First-principles data

Compound  Space group  System  Method  Result
TiNbGe  P-62m  -  SCAN  DOS within ~0.4 eV of EF 0.734 states/eV per atom
CaPtGa  P-6m2  neutral antisite Pt on the Ga sublattice (PtGa), 36-atom cell  r²SCAN  DOS within ~0.4 eV of EF 0.499 states/eV per atom
Ca2Pd4AgSb3  P-4m2  neutral Pd-on-Sb antisite (4-fold site), 30-atom cell  WC  DOS within ~0.4 eV of EF 0.480 states/eV per atom
Ti4MnTe4  I4/m  -  PBEsol  DOS within ~0.4 eV of EF 0.762 states/eV per atom; spin polarization around the Fermi energy 7.31 %; highest spin magnetic moment among all atomic sites 2.039 μ_B; alloy formation enthalpy from the I4/m parent compounds Ti5Te4 and Mn5Te4 -41.36 meV per atom
Zr6AlC4  P21/m  neutral vacancy on the Al sublattice (VAl), 44-atom cell  HSE06  DOS within ~0.4 eV of EF 0.325 states/eV per atom
EuRu2P2  I4/mmm  neutral B at an interstitial site (B_i), 25-atom cell  HSE06  DOS within ~0.4 eV of EF 0.280 states/eV per atom; spin polarization around the Fermi energy 16.69 %; total spin magnetic moment of the cell 34.85 μ_B; highest spin magnetic moment among all atomic sites 6.914 μ_B
AgCu3  P4/mmm  neutral vacancy on the Cu sublattice (VCu) (next to 4 Ag and 8 Cu), 32-atom cell  r²SCAN  DOS within ~0.4 eV of EF 0.283 states/eV per atom
TaW3Mo2  P4/mmm  -  r²SCAN+rVV10  DOS within ~0.4 eV of EF 0.423 states/eV per atom
YGa3Al2  P-3m1  -  HISS  DOS within ~0.4 eV of EF 0.184 states/eV per atom
ruthenium dioxide  C2/m  -  PBEsol  DOS within ~0.4 eV of EF 0.639 states/eV per atom
L11 PtCu  -  Au substituting for Pt (AuPt), 1 in 16  WC  DOS within ~0.4 eV of EF 0.515 states/eV per atom
CaAuAl  Pnma  neutral antisite Ca on the Au sublattice (CaAu), 24-atom cell  r²SCAN  DOS within ~0.4 eV of EF 0.451 states/eV per atom